First-principles data

Ta2ZrSe6 (C2/m, monoclinic) was studied in r²SCAN+rVV10, where its magnitude of C_Q(Ta) equals 1231 MHz and its highest-frequency Ta NQR line equals 262 MHz.